{"compound": "a-HfO2/ML-MoS2", "system": "Mo atom (bonded to 5 S at 2.35 to 2.40 Å; 2.4 Å from the defect's centre; 3.0 Å into the monolayer MoS2 from the other interface) at an S vacancy (charge -1; spin moment 1 μB; 1.5 Å into the monolayer MoS2 from the interface) in a stack", "method": "PBEsol ΔSCF on HSE06+D3(BJ) geometries", "remark": "atoms' shifts narrowly missed their lab check; one small model of the interface; the mean of any spin-split line", "core-level Mo 3d binding-energy shift (relative to the mean line inside the monolayer MoS2 without the defect) [eV]": -0.82}